Computed values

Crystal & System & Theory & Remark & Result \\
\hline
Ga2O3 with an amorphous structure & Ga atom (neighbours O at 1.86, 1.87, 1.92, 1.92 and 2.23 Å; nearest metal Ga at 2.99 Å; 4.56 Å from the defect) at an O vacancy (charge +1; the missing O was bonded to 3 Ga; nearest metals Ga at 1.9 Å, Ga at 2.2 Å, Ga at 2.3 Å, Ga at 3.3 Å and Ga at 3.4 Å) & LAK on r2SCAN geometries & not checked against measurements; a learned potential made the glass; the isotropic part lacks core polarization; this form is never the stable one in HSE06 & A_iso(⁶⁹Ga) 19.9 MHz; principal hyperfine parameter Aii(⁶⁹Ga), smallest by absolute value 19.0 MHz; intermediate-magnitude principal value of the ⁶⁹Ga hyperfine tensor 19.7 MHz; largest-magnitude principal component of the gallium-69 hyperfine interaction 21.1 MHz \\
amorphous InGaZnO4 (cooled at 270 K/ps) & Ga atom (neighbours O at 1.83, 1.87, 1.89 and 1.90 Å; nearest metal Zn at 2.94 Å; 4.63 Å from the defect) at an O vacancy (charge +1; the missing O was bonded to 1 In, 1 Ga and 2 Zn; nearest metals Ga at 1.8 Å, In at 2.1 Å, Zn at 2.3 Å, Zn at 2.5 Å and In at 3.6 Å) & LAK on r2SCAN geometries & not checked against measurements; a learned potential made the glass; the isotropic part lacks core polarization; this form is never the stable one in HSE06 & A_iso(⁶⁹Ga) 62.2 MHz; principal hyperfine parameter Aii(⁶⁹Ga), smallest by absolute value 58.3 MHz; intermediate-magnitude principal value of the ⁶⁹Ga hyperfine tensor 58.5 MHz; largest-magnitude principal component of the gallium-69 hyperfine interaction 69.7 MHz \\
amorphous gallium-zinc oxide (5:1 Ga:Zn) & Ga atom (neighbours O at 1.86, 1.88 and 1.88 Å; H at 1.71 Å; nearest metal Ga at 2.74 Å; 1.57 Å from the defect) at an O vacancy holding one H (charge 0; as H on metal; the missing O was bonded to 3 Ga; nearest metals Ga at 1.6 Å, Ga at 1.8 Å, Ga at 2.0 Å, Ga at 3.5 Å and Ga at 3.5 Å) & r2SCAN & not checked against measurements; a learned potential made the glass; the structure isn't a minimum in HSE06; this method's Ga and In couplings were 30 to 70% too small in two measured radicals; the isotropic part lacks core polarization; this form is never the stable one in HSE06 & A_iso(⁶⁹Ga) 329 MHz; principal hyperfine parameter Aii(⁶⁹Ga), smallest by absolute value 293 MHz; intermediate-magnitude principal value of the ⁶⁹Ga hyperfine tensor 295 MHz; largest-magnitude principal component of the gallium-69 hyperfine interaction 400 MHz \\
amorphous indium gallium zinc oxide with an atomic ratio of In:Ga:Zn = 5:1:6 & Ga atom (neighbours O at 1.87, 1.89 and 1.91 Å; nearest metal Zn at 3.18 Å; 1.8 Å from the defect) with the most spin in its sphere at an O vacancy (charge +1; the missing O was bonded to 1 In, 1 Ga and 1 Zn; nearest metals Ga at 1.8 Å, Zn at 2.1 Å, In at 2.4 Å, Zn at 3.3 Å and Zn at 3.8 Å) & r2SCAN & not checked against measurements; a learned potential made the glass; it may ionize in a larger cell; this method's Ga and In couplings were 30 to 70% too small in two measured radicals; the isotropic part lacks core polarization; this form is never the stable one in HSE06 & A_iso(⁶⁹Ga) 2294 MHz; principal hyperfine parameter Aii(⁶⁹Ga), smallest by absolute value 2230 MHz; intermediate-magnitude principal value of the ⁶⁹Ga hyperfine tensor 2234 MHz; largest-magnitude principal component of the gallium-69 hyperfine interaction 2418 MHz \\
amorphous indium-gallium oxide (1:5 In:Ga) & Ga atom (neighbours O at 1.83, 1.84 and 1.93 Å; H at 1.63 Å; nearest metal In at 2.93 Å; 1.63 Å from the defect) at an O vacancy holding one H (charge 0; as H on metal; the missing O was bonded to 1 In and 2 Ga; nearest metals In at 1.9 Å, Ga at 2.0 Å, Ga at 2.3 Å, Ga at 3.2 Å and Ga at 3.6 Å) & r2SCAN & not checked against measurements; a learned potential made the glass; this method's Ga and In couplings were 30 to 70% too small in two measured radicals; the isotropic part lacks core polarization; this form is never the stable one in HSE06 & A_iso(⁶⁹Ga) 467 MHz; principal hyperfine parameter Aii(⁶⁹Ga), smallest by absolute value 440 MHz; intermediate-magnitude principal value of the ⁶⁹Ga hyperfine tensor 441 MHz; largest-magnitude principal component of the gallium-69 hyperfine interaction 521 MHz \\
amorphous indium gallium zinc oxide with an atomic ratio of In:Ga:Zn = 1:3:6 & metal with the most spin at an O vacancy holding one H (charge 0; with one electron trapped on metals) & r2SCAN & not checked against measurements; a learned potential made the glass; this method's Ga and In couplings were 30 to 70% too small in two measured radicals; the isotropic part lacks core polarization; such forms are almost never the stable ones; some sites may ionize in a larger cell & isotropic ⁶⁹Ga hyperfine coupling (mean over 9 sites where that is Ga) 1780 MHz; isotropic ⁶⁹Ga hyperfine coupling (lowest of 9 sites where that is Ga) 1009 MHz; isotropic ⁶⁹Ga hyperfine coupling (highest of 9 sites where that is Ga) 2588 MHz; scatter (1σ) of the isotropic ⁶⁹Ga hyperfine coupling (over 9 sites where that is Ga) 673 MHz \\
amorphous indium gallium zinc oxide with an atomic ratio of In:Ga:Zn = 1:3:2 & Ga atom (neighbours O at 1.84, 1.85 and 1.87 Å; nearest metal Ga at 2.59 Å; 1.94 Å from the defect) with the most spin in its sphere at an O vacancy holding one H (charge 0; as H on metal; the missing O was bonded to 2 Ga and 1 Zn; nearest metals Ga at 1.6 Å, Ga at 1.9 Å, Zn at 2.2 Å, Ga at 3.2 Å and Ga at 3.3 Å) & LAK on r2SCAN geometries & not checked against measurements; a learned potential made the glass; the isotropic part lacks core polarization; this form is never the stable one in HSE06 & A_iso(⁶⁹Ga) 2286 MHz; principal hyperfine parameter Aii(⁶⁹Ga), smallest by absolute value 2205 MHz; intermediate-magnitude principal value of the ⁶⁹Ga hyperfine tensor 2207 MHz; largest-magnitude principal component of the gallium-69 hyperfine interaction 2446 MHz \\
amorphous indium gallium zinc oxide with an atomic ratio of In:Ga:Zn = 1:2:1 & Ga atom (neighbours O at 1.80, 1.82 and 1.86 Å; nearest metal Ga at 2.83 Å; 1.83 Å from the defect) at an O vacancy (charge +1; the missing O was bonded to 3 Ga; nearest metals Ga at 1.8 Å, Ga at 1.8 Å, Ga at 2.4 Å, Ga at 3.3 Å and Zn at 3.4 Å) & LAK on r2SCAN geometries & not checked against measurements; a learned potential made the glass; the isotropic part lacks core polarization; this form is never the stable one in HSE06 & A_iso(⁶⁹Ga) 465 MHz; principal hyperfine parameter Aii(⁶⁹Ga), smallest by absolute value 417 MHz; intermediate-magnitude principal value of the ⁶⁹Ga hyperfine tensor 419 MHz; largest-magnitude principal component of the gallium-69 hyperfine interaction 559 MHz \\
amorphous gallium-zinc oxide (1:1 Ga:Zn) & Ga atom (neighbours O at 1.83, 1.91, 1.92 and 1.95 Å; nearest metal Zn at 2.78 Å; 1.81 Å from the defect) at an O vacancy (charge +1; the missing O was bonded to 2 Ga and 2 Zn; nearest metals Ga at 1.8 Å, Ga at 1.8 Å, Zn at 2.3 Å, Zn at 2.4 Å and Zn at 3.5 Å) & r2SCAN & not checked against measurements; a learned potential made the glass; this method's Ga and In couplings were 30 to 70% too small in two measured radicals; the isotropic part lacks core polarization; this form is never the stable one in HSE06 & A_iso(⁶⁹Ga) 189 MHz; principal hyperfine parameter Aii(⁶⁹Ga), smallest by absolute value 177 MHz; intermediate-magnitude principal value of the ⁶⁹Ga hyperfine tensor 180 MHz; largest-magnitude principal component of the gallium-69 hyperfine interaction 210 MHz \\
amorphous In-Ga oxide (In:Ga = 1:2) & Ga atom (neighbours O at 1.83, 1.91, 1.99, 2.02 and 2.11 Å; nearest metal Ga at 2.98 Å; 2.09 Å from the defect) at an O vacancy (charge +1; the missing O was bonded to 1 In and 3 Ga; nearest metals In at 2.0 Å, Ga at 2.1 Å, Ga at 2.2 Å, Ga at 2.4 Å and Ga at 3.1 Å) & LAK on r2SCAN geometries & not checked against measurements; a learned potential made the glass; the isotropic part lacks core polarization; this form is never the stable one in HSE06 & A_iso(⁶⁹Ga) 180 MHz; principal hyperfine parameter Aii(⁶⁹Ga), smallest by absolute value 172 MHz; intermediate-magnitude principal value of the ⁶⁹Ga hyperfine tensor 172 MHz; largest-magnitude principal component of the gallium-69 hyperfine interaction 195 MHz \\
amorphous indium gallium zinc oxide with an atomic ratio of In:Ga:Zn = 2:3:1 & Ga atom (neighbours O at 1.80, 1.86, 1.89, 1.90 and 2.17 Å; nearest metal Zn at 2.84 Å; 2.58 Å from the defect) at interstitial H (charge 0; as H on metal; nearest metals Zn at 1.8 Å, Ga at 2.6 Å, Ga at 2.7 Å, Ga at 2.9 Å and Zn at 3.1 Å) & HSE06 on r2SCAN geometries & a learned potential made the glass; this method's Ga and In couplings were 30 to 70% too small in two measured radicals; the isotropic part lacks core polarization; this form is never the stable one in HSE06 & A_iso(⁶⁹Ga) -27.4 MHz; principal hyperfine parameter Aii(⁶⁹Ga), smallest by absolute value -26.7 MHz; intermediate-magnitude principal value of the ⁶⁹Ga hyperfine tensor -27.6 MHz; largest-magnitude principal component of the gallium-69 hyperfine interaction -27.9 MHz \\
amorphous gallium-zinc oxide (2:1 Ga:Zn) & Ga atom (neighbours O at 1.82, 1.85, 1.86 and 1.89 Å; nearest metal Ga at 3.03 Å; 4.31 Å from the defect) at an O vacancy (charge +1; the missing O was bonded to 2 Ga and 1 Zn; nearest metals Zn at 1.6 Å, Ga at 1.7 Å, Ga at 3.1 Å, Ga at 3.3 Å and Ga at 3.3 Å) & LAK on r2SCAN geometries & not checked against measurements; a learned potential made the glass; the isotropic part lacks core polarization; this form is never the stable one in HSE06 & A_iso(⁶⁹Ga) 120 MHz; principal hyperfine parameter Aii(⁶⁹Ga), smallest by absolute value 115 MHz; intermediate-magnitude principal value of the ⁶⁹Ga hyperfine tensor 115 MHz; largest-magnitude principal component of the gallium-69 hyperfine interaction 128 MHz \\
amorphous indium gallium zinc oxide with an atomic ratio of In:Ga:Zn = 3:1:1 & Ga atom (neighbours O at 1.79, 1.81 and 1.82 Å; nearest metal Zn at 2.89 Å; 1.99 Å from the defect) at an O vacancy (charge +1; the missing O was bonded to 2 In and 1 Ga; nearest metals In at 1.7 Å, Ga at 2.0 Å, In at 2.3 Å, In at 3.0 Å and In at 3.4 Å) & HSE06 on r2SCAN geometries & not checked against measurements; a learned potential made the glass; it may ionize in a larger cell; this method's Ga and In couplings were 30 to 70% too small in two measured radicals; the isotropic part lacks core polarization; this form is never the stable one in HSE06 & A_iso(⁶⁹Ga) 449 MHz; principal hyperfine parameter Aii(⁶⁹Ga), smallest by absolute value 410 MHz; intermediate-magnitude principal value of the ⁶⁹Ga hyperfine tensor 414 MHz; largest-magnitude principal component of the gallium-69 hyperfine interaction 522 MHz \\
amorphous indium-gallium oxide (1:1 In:Ga) & Ga atom (neighbours O at 1.84, 1.86, 1.91 and 1.93 Å; nearest metal Ga at 3.23 Å; 4.41 Å from the defect) at an O vacancy (charge +1; the missing O was bonded to 3 In and 1 Ga; nearest metals Ga at 1.8 Å, In at 2.3 Å, In at 2.6 Å, In at 2.7 Å and Ga at 3.6 Å) & r2SCAN & not checked against measurements; a learned potential made the glass; this method's Ga and In couplings were 30 to 70% too small in two measured radicals; the isotropic part lacks core polarization; this form is never the stable one in HSE06 & A_iso(⁶⁹Ga) 101 MHz; principal hyperfine parameter Aii(⁶⁹Ga), smallest by absolute value 97.0 MHz; intermediate-magnitude principal value of the ⁶⁹Ga hyperfine tensor 97.0 MHz; largest-magnitude principal component of the gallium-69 hyperfine interaction 108 MHz \\
amorphous indium gallium zinc oxide with an atomic ratio of In:Ga:Zn = 1:4:1 & Ga atom (neighbours O at 1.82, 1.85, 1.86 and 1.89 Å; nearest metal Ga at 3.14 Å; 4.35 Å from the defect) at an O vacancy (charge +1; the missing O was bonded to 1 In and 2 Ga; nearest metals In at 1.2 Å, Ga at 2.6 Å, Ga at 3.1 Å, Ga at 3.3 Å and Zn at 3.4 Å) & LAK on r2SCAN geometries & not checked against measurements; a learned potential made the glass; the isotropic part lacks core polarization; this form is never the stable one in HSE06 & A_iso(⁶⁹Ga) 40.8 MHz; principal hyperfine parameter Aii(⁶⁹Ga), smallest by absolute value 37.4 MHz; intermediate-magnitude principal value of the ⁶⁹Ga hyperfine tensor 37.8 MHz; largest-magnitude principal component of the gallium-69 hyperfine interaction 47.0 MHz \\
amorphous Ga-Zn oxide (Ga:Zn = 1:2) & Ga atom (neighbours O at 1.83, 1.86, 1.87 and 1.91 Å; nearest metal Zn at 2.84 Å; 3.62 Å from the defect) at an O vacancy (charge +1; the missing O was bonded to 1 Ga and 2 Zn; nearest metals Zn at 1.6 Å, Ga at 1.8 Å, Zn at 2.4 Å, Ga at 3.2 Å and Zn at 3.4 Å) & HSE06 on r2SCAN geometries & not checked against measurements; a learned potential made the glass; this method's Ga and In couplings were 30 to 70% too small in two measured radicals; the isotropic part lacks core polarization; this form is never the stable one in HSE06 & A_iso(⁶⁹Ga) -15.5 MHz; principal hyperfine parameter Aii(⁶⁹Ga), smallest by absolute value -14.7 MHz; intermediate-magnitude principal value of the ⁶⁹Ga hyperfine tensor -15.6 MHz; largest-magnitude principal component of the gallium-69 hyperfine interaction -16.3 MHz \\